First-principles data

According to PBEsol, Ti3Ni2In3 in P-62m has a total magnetic moment per atom of 0.04 Bohr magnetons per atom. At the MACE-MPA-0 (machine-learned potential) level, NaErTe₂ in #166 shows an elastic stiffness coefficient c44 of 15.58 GPa, a Poisson's ratio from the Hill-averaged bulk and shear moduli of 0.226, a polycrystalline longitudinal sound velocity of 3.048 km/s, an isotropic aggregate VS of 1.814 km/s and a Debye characteristic temperature from elastic data of 188.8 K. According to PET-MAD-S 1.6 (machine-learned potential), Mg₂Ta₂O₇ in #12 (-0.5% [100] uniaxial strain) has an E_strain of 0.166 meV/atom and a uniaxial normal stress (compression negative) of -0.788 GPa. According to MACE-MPA-0 (machine-learned potential), TaCoCu₂Al₄ in #123 (remark: doubtful: it relaxed to a cell whose proportions differ from the given one's by over 8%; without LO-TO splitting) has a highest optical phonon frequency at Γ of 322 1/cm.